Simulation summary

Task: estimate the r2SCAN result for an O atom (bonded to 1 In, 2 Ga and 1 Zn at 1.88 to 2.27 Å) in InGaZnO4 (amorphous, low density, 4.75 g/cm³) (defect-free, melt-quenched sample 5) (remark: such values missed their lab check; a learned potential made the glass).
Answer: ¹⁷O C_Q -3.11 MHz and quadrupolar asymmetry 0.47